DFT results

Compound	Space group	Case	Theory	Mean strain normal to the load axis [%]
Ba2TaSnO6	P4/mmm, tetragonal	+0.75% uniaxial strain along [110]	r2SCAN	-0.213
InAl4P4Sb	R3m, rhombohedral	+1.5% uniaxial strain along [11-20]	r2SCAN	-0.373
GeSi5	I-4m2, tetragonal	-0.8% uniaxial strain along [001]	r2SCAN	0.214
Nb3Co2Cu	P-3m1	-1% uniaxial strain along [11-20]	r2SCAN	0.334
K3HCl2	P-3m1	-0.75% uniaxial strain along [11-20]	r2SCAN	0.220
Cd2HgZnS4	R3m, rhombohedral	+2% uniaxial strain along [1-100]	HSE06	-0.670
Ga2AlNP2	I-4m2, tetragonal	-1.5% uniaxial strain along [001]	r2SCAN	0.494
TiNbNi2Zn2	P-3m1, trigonal	-1% uniaxial strain along [1-100]	r2SCAN	0.280